{"formula": "AgCuOTe", "sg": "P4/nmm", "xc": "r2SCAN", "states at the Fermi level [per eV per atom]": 0.35}